Simulation summary

r2SCAN+rVV10//rev-vdW-DF2 gives HCOOH* → COOH* + H* on Ru(0001) at a MeCp precoverage of 1.9 nm⁻² (1.59 nm² surface supercell) (remark: the same calculation in rev-vdW-DF2 missed its lab check on clean surfaces' barriers; any barrier to entering the layer is left out) a transition-state energy referenced to the vapour-phase reactant of -0.92 eV. r2SCAN+rVV10//rev-vdW-DF2 predicts that the reaction Mo(PhEt)2* → Mo(cyclo[C(CHCH3)CHCHCHCHCH])(PhEt)* + H* on Mo(321) precovered with 7.8 H per nm² (1.67 nm² cell, PhEt: ethylbenzene) (remark: the same calculation in rev-vdW-DF2 missed its lab check on clean surfaces' barriers; any barrier to entering the layer is left out) has a transition-state energy referenced to the vapour-phase reactant of -4.94 eV. r2SCAN+rVV10//rev-vdW-DF2 gives the reaction CH3OH* → CH3O* + H* on Rh(111) precovered with 1.9 (MeCp) per nm² (1.57 nm² cell) (remark: the same calculation in rev-vdW-DF2 missed its lab check on clean surfaces' barriers; any barrier to entering the layer is left out; the slab's lower magnetic state isn't used) a transition-state energy referenced to the vapour-phase reactant of -0.03 eV. rev-vdW-DF2 gives NH3* → NH2* + H* on Ir(211) at a MeCp precoverage of 1.6 nm⁻² (1.82 nm² surface supercell) (remark: this method missed its lab check on clean surfaces' barriers; any barrier to entering the layer is left out) a transition-state energy referenced to the vapour-phase reactant of -0.24 eV.